CuPt-type Ga$_2$AsSb
functional: DFT (LDA)
remark: doubtful: it includes the strain energy of another functional's geometry
ΔH$_f$: -0.18 eV per atom